Simulation summary

* HCOOH(ads) → HCO(ads) + OH(ads) on Cl-covered Ru(0001), initial Cl coverage 5.9 atoms nm⁻², periodic surface cell of 1.02 square nanometres: harmonic transition-state theory on rev-vdW-DF2 (remark: this method missed its lab check on clean surfaces' barriers; the barrier may be too high, as the path starts above the reactants' lowest state; any barrier to entering the layer is left out) log10 of the reactive sticking coefficient at 300 °C, neglecting site blocking by the layer -5.3
* surface reaction H₂O_ads → OH_ads + H_ads on Ir(111) with 2.9 × 10¹⁴ cm⁻² of preadsorbed PF₃, periodic surface cell of 1.03 square nanometres: harmonic transition-state theory on r2SCAN+rVV10//rev-vdW-DF2 (remark: the same calculation in rev-vdW-DF2 missed its lab check on clean surfaces' barriers; any barrier to entering the layer is left out) log10 of the reactive sticking coefficient at 300 °C, neglecting site blocking by the layer -3.7
* CH₃CH₂I* dissociation to CH₂CH₂I* + H* on O/Mo(110) with 10.7 O atoms/nm², periodic surface cell of 1.12 square nanometres: harmonic transition-state theory on rev-vdW-DF2 (remark: this method missed its lab check on clean surfaces' barriers; the layer has a lower arrangement that the search missed; the barrier may be too high, as the path starts above the reactants' lowest state; the layer rearranges into a higher form than its reference, and a lower one may exist; any barrier to entering the layer is left out; further bonds break past the saddle) log10 of the reactive sticking coefficient at 300 °C, neglecting site blocking by the layer -3.5